{"compound": "SiMe(NMe2)3 adsorbed on α-cristobalite SiO2(101) with 4.9 single silanols per nm²", "system": "non-dissociative adsorption, θ = 0.61 nm⁻²", "method": "r²SCAN+rVV10", "distortion energy of the surface on adsorption [eV]": 0.26, "E_def(adsorbate) [eV]": 0.11, "adsorbate-surface interaction energy relative to the deformed fragments [eV]": -1.41, "Ec^nl contribution to E_ads [eV]": -0.46}
{"compound": "HfCp(NMe2)3 adsorbed on β-Si3N4(0001) with 6.0 F and 6.0 NH per nm²", "system": "non-dissociative adsorption, θ = 0.67 nm⁻²", "method": "r²SCAN+rVV10", "distortion energy of the surface on adsorption [eV]": 0.01, "E_def(adsorbate) [eV]": 0.02, "adsorbate-surface interaction energy relative to the deformed fragments [eV]": -0.73, "Ec^nl contribution to E_ads [eV]": -0.58}
{"compound": "Hf(MeCp)2Me(OMe) adsorbed on bare Mo(110)", "system": "non-dissociative adsorption, θ = 0.65 nm⁻²", "method": "r²SCAN+rVV10", "remark": "partly dissociated, with a bond stretched by over 18%; at best metastable, as a reacted form is lower in r2SCAN+rVV10", "distortion energy of the surface on adsorption [eV]": 0.44, "E_def(adsorbate) [eV]": 3.47, "adsorbate-surface interaction energy relative to the deformed fragments [eV]": -6.29, "Ec^nl contribution to E_ads [eV]": -1.37}
{"compound": "BF3 adsorbed on bare C54-TiSi2(001)", "system": "coverage 0.64 per nm², intact", "method": "r²SCAN+rVV10", "remark": "the thin slab distorts; the surface is metastable, as it has a lower form", "distortion energy of the surface on adsorption [eV]": 0.29, "E_def(adsorbate) [eV]": 2.59, "adsorbate-surface interaction energy relative to the deformed fragments [eV]": -4.05, "Ec^nl contribution to E_ads [eV]": -0.21, "change in zero-point energy upon adsorption [eV]": -0.02, "highest normal-mode wavenumber of the adsorbate in the harmonic approximation [cm⁻¹]": 1182}
{"compound": "MgCp2 adsorbed on 4H-SiC(0001), with one OH on each top Si atom", "system": "non-dissociative adsorption, θ = 1.02 nm⁻²", "method": "r²SCAN+rVV10", "remark": "an idealized termination", "distortion energy of the surface on adsorption [eV]": 0.02, "E_def(adsorbate) [eV]": 0.01, "adsorbate-surface interaction energy relative to the deformed fragments [eV]": -0.51, "Ec^nl contribution to E_ads [eV]": -0.38}
{"compound": "TiCl4/monoclinic ZrO2(-111) adsorption system, bare surface", "system": "non-dissociative adsorption, θ = 0.75 nm⁻²", "method": "r²SCAN+rVV10", "distortion energy of the surface on adsorption [eV]": 1.91, "E_def(adsorbate) [eV]": 2.49, "adsorbate-surface interaction energy relative to the deformed fragments [eV]": -7.45, "Ec^nl contribution to E_ads [eV]": -0.59, "change in zero-point energy upon adsorption [eV]": 0.03, "highest normal-mode wavenumber of the adsorbate in the harmonic approximation [cm⁻¹]": 808}
{"compound": "aniline on the clean Co(0001) surface", "system": "non-dissociative adsorption, θ = 1.19 nm⁻²", "method": "r²SCAN+rVV10", "distortion energy of the surface on adsorption [eV]": 0.26, "E_def(adsorbate) [eV]": 0.92, "adsorbate-surface interaction energy relative to the deformed fragments [eV]": -3.27, "Ec^nl contribution to E_ads [eV]": -0.79}
{"compound": "hexafluorobutadiene adsorbed on bare α-Al2O3(0001)", "system": "non-dissociative adsorption, θ = 0.73 nm⁻²", "method": "r²SCAN+rVV10", "distortion energy of the surface on adsorption [eV]": 2.98, "E_def(adsorbate) [eV]": 3.38, "adsorbate-surface interaction energy relative to the deformed fragments [eV]": -7.82, "Ec^nl contribution to E_ads [eV]": -0.51}
{"compound": "BMe3 adsorbed on bare Ge(100), with buckled dimers (p(2×2))", "system": "non-dissociative adsorption, θ = 0.78 nm⁻²", "method": "r²SCAN+rVV10", "distortion energy of the surface on adsorption [eV]": 0.05, "E_def(adsorbate) [eV]": 0.38, "adsorbate-surface interaction energy relative to the deformed fragments [eV]": -0.91, "Ec^nl contribution to E_ads [eV]": -0.29}
{"compound": "SiMe3(NMe2) adsorbed on GaN(0001), with NH2 on three in four of the top Ga atoms and NH3 on the rest", "system": "non-dissociative adsorption, θ = 0.95 nm⁻²", "method": "r²SCAN+rVV10", "remark": "the slab has an unscreened polarization field", "distortion energy of the surface on adsorption [eV]": 0.03, "E_def(adsorbate) [eV]": 0.04, "adsorbate-surface interaction energy relative to the deformed fragments [eV]": -0.67, "Ec^nl contribution to E_ads [eV]": -0.40}
{"compound": "WF6/a-InGaZnO4, clean amorphous surface", "system": "non-dissociative adsorption, θ = 0.86 nm⁻²", "method": "r²SCAN+rVV10", "remark": "partly dissociated, with a bond stretched by over 18%; one small patch, and a learned potential made the glass; a bond of the surface opens", "distortion energy of the surface on adsorption [eV]": 3.85, "E_def(adsorbate) [eV]": 5.06, "adsorbate-surface interaction energy relative to the deformed fragments [eV]": -11.47, "Ec^nl contribution to E_ads [eV]": -0.33}
{"compound": "H2S adsorbed on the Ru(0001)(2×2)-O surface with O in hcp hollows at 1/4 ML", "system": "non-dissociative adsorption, θ = 0.99 nm⁻²", "method": "r²SCAN+rVV10", "distortion energy of the surface on adsorption [eV]": 0.04, "E_def(adsorbate) [eV]": 0.01, "adsorbate-surface interaction energy relative to the deformed fragments [eV]": -1.46, "Ec^nl contribution to E_ads [eV]": -0.26, "change in zero-point energy upon adsorption [eV]": 0.09, "highest normal-mode wavenumber of the adsorbate in the harmonic approximation [cm⁻¹]": 2568}
{"compound": "TMA precursor adsorbed on bare Cu(110)", "system": "non-dissociative adsorption, θ = 0.93 nm⁻²", "method": "r²SCAN+rVV10", "distortion energy of the surface on adsorption [eV]": 0.11, "E_def(adsorbate) [eV]": 1.38, "adsorbate-surface interaction energy relative to the deformed fragments [eV]": -3.37, "Ec^nl contribution to E_ads [eV]": -0.53}
{"compound": "H2O2/wurtzite ZnO(10-10) adsorption system, fluorinated surface with 11.9 fluorine atoms/nm²", "system": "non-dissociative adsorption, θ = 0.75 nm⁻²", "method": "r²SCAN+rVV10", "remark": "the surface is metastable, as it has a lower form", "distortion energy of the surface on adsorption [eV]": 0.57, "E_def(adsorbate) [eV]": 0.18, "adsorbate-surface interaction energy relative to the deformed fragments [eV]": -1.93, "Ec^nl contribution to E_ads [eV]": -0.23, "change in zero-point energy upon adsorption [eV]": 0.08, "highest normal-mode wavenumber of the adsorbate in the harmonic approximation [cm⁻¹]": 3499}
{"compound": "freestanding MoS2 monolayer with adsorbed CO2", "system": "non-dissociative adsorption, θ = 0.72 nm⁻²", "method": "r²SCAN+rVV10", "distortion energy of the surface on adsorption [eV]": 0.00, "E_def(adsorbate) [eV]": 0.00, "adsorbate-surface interaction energy relative to the deformed fragments [eV]": -0.18, "Ec^nl contribution to E_ads [eV]": -0.12, "change in zero-point energy upon adsorption [eV]": 0.01, "highest normal-mode wavenumber of the adsorbate in the harmonic approximation [cm⁻¹]": 2404}
{"compound": "HfCl4 on hydroxyl-covered rutile SnO2 (110) with μ1-OH and bridging OH densities of 4.7 and 4.7 nm⁻², respectively", "system": "non-dissociative adsorption, θ = 0.78 nm⁻²", "method": "r²SCAN+rVV10", "distortion energy of the surface on adsorption [eV]": 1.64, "E_def(adsorbate) [eV]": 1.83, "adsorbate-surface interaction energy relative to the deformed fragments [eV]": -5.38, "Ec^nl contribution to E_ads [eV]": -0.46, "change in zero-point energy upon adsorption [eV]": 0.02, "highest normal-mode wavenumber of the adsorbate in the harmonic approximation [cm⁻¹]": 352}